amorphous SiO2 with 4.1 OH/nm², reaction O-H* + HfCl4 → O-HfCl3* + HCl at a full inhibitor layer of butyl(dimethylamino)dimethylsilane (bound by SiMe2(nBu)(NMe2) + H* → SiC6H15* + C2H7N; 2.1 per nm²), 1.45 nm² surface unit cell, gas-phase pressure of 10 Pa by transition-state theory on optB88-vdW//r2SCAN+rVV10 (remark: not checked against measurements; an unconfirmed saddle; one patch of a glass that a learned potential made; the separated products may be too high; the slab has a lower form; with estimated vibrations) => log10 of the site-normalised net rate (s⁻¹) at 150 °C, parallel reactions not considered 0.8, log10 of the site-normalised net rate (s⁻¹) at 250 °C, parallel reactions not considered 0.6, log10 of the site-normalised net rate (s⁻¹) at 350 °C, parallel reactions not considered 0.4